DFT results

We ran HSE06 on the (0 0 1) facet of rubidium permanganate (Pnma, #62) (film thickness 3.8 Å) and found that its computed energy band gap is 3.75 eV.